DFT results

Compound  Space group  Method  Elastic tensor component C44 [GPa]  VRH Poisson's ratio  Aggregate compressional wave velocity V_P [km s⁻¹]  v_t (polycrystal) [km s⁻¹]  Debye temperature (elastic) [K]
Al2Cu3Pd4  No. 164  PET-OMat-S (machine-learned potential)  41.77  0.371  4.830  2.190  306.8